{"compound": "RhH(PF₃)* → RhH* + PF₃* on Rh(111)", "method": "RPBE//rev-vdW-DF2", "remark": "a ligand is bound by another atom than usual", "activation barrier from the adsorbed reactant [eV]": 0.15}
{"compound": "H-transfer step from adsorbed CCHCHC(CH)CHC to the Ru(0001) surface, CCHCHC(CH)CHC* → CCHCHC(C)CHC* + H*", "method": "optB88-vdW//rev-vdW-DF2", "remark": "the same calculation in rev-vdW-DF2 missed its lab check", "activation barrier from the adsorbed reactant [eV]": 0.29}
{"compound": "reaction cod* → cyclo[CH2CH2CHCHCH2CHCHCH]* + H* on Al/Ir-terminated IrAl(110)", "system": "cod: 1,5-cyclooctadiene", "method": "r2SCAN+rVV10//rev-vdW-DF2", "remark": "the same calculation in rev-vdW-DF2 missed its lab check", "activation barrier from the adsorbed reactant [eV]": 0.83, "energy of the transition state relative to the gas-phase reactant [eV]": -1.41}
{"compound": "CH₃C(N)NC* → CH₃CN* + CN* on Al/Co-terminated CoAl(110)", "method": "optB88-vdW//rev-vdW-DF2", "remark": "the same calculation in rev-vdW-DF2 missed its lab check; the program warned about an electronic state", "activation barrier from the adsorbed reactant [eV]": 0.78}
{"compound": "SiClN(C(CH₃)(NCH₃))(CH₃)_ads → SiN(C(CH₃)(NCH₃))(CH₃)_ads + Cl_ads on IrSi(011) (Si termination, b < a < c)", "method": "r2SCAN+rVV10//rev-vdW-DF2", "remark": "the same calculation in rev-vdW-DF2 missed its lab check; the saddle has no imaginary mode on a rigid slab", "activation barrier from the adsorbed reactant [eV]": 0.57}
{"compound": "SiHCl₃(ads) → SiCl₃(ads) + H(ads) on Si-terminated PtSi(011) (axes b < a < c)", "method": "RPBE//rev-vdW-DF2", "remark": "the reactant is unbound in this method, so this means little", "activation barrier from the adsorbed reactant [eV]": 0.34}
{"compound": "reaction Mo(C6H6)* → Mo(cyclo[CCHCHCHCHCH])* + H* on Mo/N-terminated β-Mo2N(001)", "method": "optB88-vdW//rev-vdW-DF2", "remark": "the same calculation in rev-vdW-DF2 missed its lab check", "activation barrier from the adsorbed reactant [eV]": 0.82}
{"compound": "H-transfer step from adsorbed CH₂C to the Co(0001) surface, CH₂C* → CHC* + H*", "method": "r2SCAN+rVV10//rev-vdW-DF2", "remark": "the same calculation in rev-vdW-DF2 missed its lab check", "activation barrier from the adsorbed reactant [eV]": 0.54}
{"compound": "the reaction cyclo[CCHCH(O)CHCHCH]* → cyclo[CCCH(O)CHCHCH]* + H* on Ir(211)", "method": "optB88-vdW//rev-vdW-DF2", "remark": "the same calculation in rev-vdW-DF2 missed its lab check", "activation barrier from the adsorbed reactant [eV]": 0.62}
{"compound": "CH₃CCHC* dissociation to CH₂CCHC* and H* on NiSi(010) with mixed Ni/Si termination (indexed with b < a < c)", "method": "r2SCAN+rVV10//rev-vdW-DF2", "remark": "the same calculation in rev-vdW-DF2 missed its lab check", "activation barrier from the adsorbed reactant [eV]": 1.01}
{"compound": "Al(CH₃)F₂* ⟶ Al(CH₃)F* + F* at the Al-terminated (110) facet of γ-phase TiAl", "method": "rev-vdW-DF2", "remark": "this method missed its lab check", "activation barrier from the adsorbed reactant [eV]": 0.61, "energy of the transition state relative to the gas-phase reactant [eV]": -1.27}
{"compound": "the reaction SiH2I* → SiH2* + I* on Si-terminated TaSi2(10-12)", "method": "rev-vdW-DF2", "remark": "this method missed its lab check", "activation barrier from the adsorbed reactant [eV]": 0.20}
{"compound": "H-transfer step from adsorbed CH₂C(C)O to the Mo(110) surface, CH₂C(C)O* → CHC(C)O* + H*", "method": "r2SCAN+rVV10//rev-vdW-DF2", "remark": "the same calculation in rev-vdW-DF2 missed its lab check", "activation barrier from the adsorbed reactant [eV]": 1.05}
{"compound": "elementary step Ti(CH₃)₂* → Ti(CH₃)* + CH₃* over the Si termination of C49-TiSi₂(021) indexed with a < c < b", "method": "r2SCAN+rVV10//rev-vdW-DF2", "remark": "the same calculation in rev-vdW-DF2 missed its lab check; a bond is so stretched that an adsorbate may be little more than its pieces; the path may not begin at the reactant's pose; DFT didn't follow the whole path", "activation barrier from the adsorbed reactant [eV]": 0.19}
{"compound": "the reaction Ti(NH)Br* → Ti(HBr)N* on N/Ti-terminated TiN(100)", "method": "RPBE//rev-vdW-DF2", "activation barrier from the adsorbed reactant [eV]": 2.85}
{"compound": "the reaction Al(CH3CH(CH2)CH3)2Cl* → Al(CH3CH(CH2)CH3)2* + Cl* on Al-terminated Al3Ta(110)", "method": "rev-vdW-DF2", "remark": "this method missed its lab check; a pose with a barely broken bond is lower", "activation barrier from the adsorbed reactant [eV]": 0.39}